Simulation summary

Crystal  Space group  Functional  Remark  Enthalpy of mixing ΔH_mix with respect to pure Im-3m potassium and Im-3m lithium [meV/atom]
KLi  Pm-3m  PBE+rVV10L  doubtful: it includes the strain energy of another functional's geometry  166.6